Within RPBE, Si₃N₄ (P6₃/m, No. 176) (β-Si3N4-type structure, in shear on (0001) along [-12-10], other stresses relaxed) (remark: not checked against measurements; the crystal gives way abruptly) is found to have a critical engineering shear strain at the stress peak of 28 %. Ti (P6₃/mmc, No. 194) (in shear on (0001) along [2-1-10], other stresses relaxed) was studied in r2SCAN (remark: not checked against measurements; in r2SCAN the structure is unstable, or nearly so, even before it's strained; sensitive to the electronic smearing; earlier instabilities weren't tested), where its critical engineering shear strain at the stress peak equals 17.5 %. LiNbO₃ (R3c, No. 161) (LiNbO3-type structure, in shear on (11-20) along [1-100], other stresses relaxed) was studied in PBEsol (remark: not checked against measurements), where its critical engineering shear strain at the stress peak equals 17.5 %. Within r2SCAN, Mo (Im-3m, No. 229) (in shear on (110) along [1-11], other stresses relaxed) (remark: not checked against measurements) is found to have a critical engineering shear strain at the stress peak of 18.8 %. Within r2SCAN, ZnO (P6₃mc, No. 186) (wurtzite structure, in shear on (10-10) along [0001], other stresses relaxed) (remark: not checked against measurements; in r2SCAN an instability sets in before the peak) is found to have a critical engineering shear strain at the stress peak of 32.6 %. Within RPBE, Fe (Im-3m, No. 229) (in shear on (110) along [1-11], other stresses relaxed) (remark: not checked against measurements; functionals differ widely for this metal) is found to have a critical engineering shear strain at the stress peak of 17.5 %. Within RPBE, WSi₂ (I4/mmm, No. 139) (C11b structure, in shear on (011) along [100], other stresses relaxed) (remark: not checked against measurements; in r2SCAN an instability sets in before the peak) is found to have a critical engineering shear strain at the stress peak of 17.5 %. Si (Fd-3m) (in shear on (110) along [1-10], other stresses relaxed) was studied in r2SCAN (remark: not checked against measurements), where its critical engineering shear strain at the stress peak equals 35 %.